First-principles data

compound & case & theory & remark & result \\
\hline
gaseous InBr3(NHMe2) & name: tribromo(dimethylamine)indium & binary-encounter-Bethe (BEB) theory on G0W0 levels//ωB97X-D3(BJ) & not checked against measurements & total ionization cross section at an incident electron energy of 12 eV 1.61 Å²; total ionization cross section at an incident electron energy of 15 eV 5.31 Å²; total ionization cross section at an incident electron energy of 20 eV 11.1 Å²; total ionization cross section at an incident electron energy of 30 eV 18.7 Å²; total ionization cross section at an incident electron energy of 50 eV 24.3 Å²; total ionization cross section at an incident electron energy of 70 eV 25.1 Å² \\
gaseous Sn(SiCl3)Cl3 & name: trichloro(trichlorosilyl)tin & binary-encounter-Bethe (BEB) theory on G0W0 levels//ωB97X-D3(BJ) & not checked against measurements & total ionization cross section at an incident electron energy of 12 eV 0.145 Å²; total ionization cross section at an incident electron energy of 15 eV 3.09 Å²; total ionization cross section at an incident electron energy of 20 eV 9.63 Å²; total ionization cross section at an incident electron energy of 30 eV 18.3 Å²; total ionization cross section at an incident electron energy of 50 eV 24.8 Å²; total ionization cross section at an incident electron energy of 70 eV 25.7 Å² \\
gaseous CuO2 & name: copper dioxide & binary-encounter-Bethe (BEB) theory on G0W0 levels//ωB97X-D3(BJ) & not checked against measurements; a ground state's spin is unsure & total ionization cross section at an incident electron energy of 12 eV 0.0502 Å²; total ionization cross section at an incident electron energy of 15 eV 0.513 Å²; total ionization cross section at an incident electron energy of 20 eV 1.70 Å²; total ionization cross section at an incident electron energy of 30 eV 3.43 Å²; total ionization cross section at an incident electron energy of 50 eV 5.27 Å²; total ionization cross section at an incident electron energy of 70 eV 6.01 Å² \\
gaseous TeO2Cl2 & name: dichlorodioxotellurium & binary-encounter-Bethe (BEB) theory on G0W0 levels//ωB97X-D3(BJ) & not checked against measurements & total ionization cross section at an incident electron energy of 12 eV 0.00140 Å²; total ionization cross section at an incident electron energy of 15 eV 1.08 Å²; total ionization cross section at an incident electron energy of 20 eV 4.02 Å²; total ionization cross section at an incident electron energy of 30 eV 8.27 Å²; total ionization cross section at an incident electron energy of 50 eV 12.1 Å²; total ionization cross section at an incident electron energy of 70 eV 13.0 Å² \\
gaseous GeMe2(OMe)2 & name: dimethoxydimethylgermane & binary-encounter-Bethe (BEB) theory on G0W0 levels//ωB97X-D3(BJ) & not checked against measurements & total ionization cross section at an incident electron energy of 12 eV 0.501 Å²; total ionization cross section at an incident electron energy of 15 eV 2.04 Å²; total ionization cross section at an incident electron energy of 20 eV 6.32 Å²; total ionization cross section at an incident electron energy of 30 eV 12.6 Å²; total ionization cross section at an incident electron energy of 50 eV 18.0 Å²; total ionization cross section at an incident electron energy of 70 eV 19.3 Å² \\
gaseous WSF4 & name: tetrafluorosulfidotungsten & binary-encounter-Bethe (BEB) theory on G0W0 levels//ωB97X-D3(BJ) & not checked against measurements & total ionization cross section at an incident electron energy of 12 eV 0.0265 Å²; total ionization cross section at an incident electron energy of 15 eV 0.655 Å²; total ionization cross section at an incident electron energy of 20 eV 2.71 Å²; total ionization cross section at an incident electron energy of 30 eV 6.49 Å²; total ionization cross section at an incident electron energy of 50 eV 10.1 Å²; total ionization cross section at an incident electron energy of 70 eV 11.4 Å² \\
gaseous SnMeBr3 & name: tribromo(methyl)tin & binary-encounter-Bethe (BEB) theory on Hartree-Fock orbitals with an ωB97M-V threshold & not checked against measurements & total ionization cross section at an incident electron energy of 12 eV 0.430 Å² \\
gaseous GeF4(PH3) & name: tetrafluoro(phosphine)germanium & binary-encounter-Bethe (BEB) theory on G0W0 levels//ωB97X-D3(BJ) & not checked against measurements & total ionization cross section at an incident electron energy of 12 eV 0.0112 Å²; total ionization cross section at an incident electron energy of 15 eV 0.274 Å²; total ionization cross section at an incident electron energy of 20 eV 2.21 Å²; total ionization cross section at an incident electron energy of 30 eV 5.94 Å²; total ionization cross section at an incident electron energy of 50 eV 9.66 Å²; total ionization cross section at an incident electron energy of 70 eV 11.0 Å² \\
gaseous SnFI3 & name: fluorotriiodotin & binary-encounter-Bethe (BEB) theory on G0W0 levels//ωB97X-D3(BJ) & not checked against measurements & total ionization cross section at an incident electron energy of 12 eV 1.59 Å²; total ionization cross section at an incident electron energy of 15 eV 5.22 Å²; total ionization cross section at an incident electron energy of 20 eV 10.3 Å²; total ionization cross section at an incident electron energy of 30 eV 16.2 Å²; total ionization cross section at an incident electron energy of 50 eV 19.8 Å²; total ionization cross section at an incident electron energy of 70 eV 19.8 Å² \\
gaseous GaH2(OMe) & name: dihydrido(methoxo)gallium & binary-encounter-Bethe (BEB) theory on G0W0 levels//ωB97X-D3(BJ) & not checked against measurements & total ionization cross section at an incident electron energy of 12 eV 0.251 Å²; total ionization cross section at an incident electron energy of 15 eV 1.10 Å²; total ionization cross section at an incident electron energy of 20 eV 2.98 Å²; total ionization cross section at an incident electron energy of 30 eV 5.67 Å²; total ionization cross section at an incident electron energy of 50 eV 8.06 Å²; total ionization cross section at an incident electron energy of 70 eV 8.69 Å² \\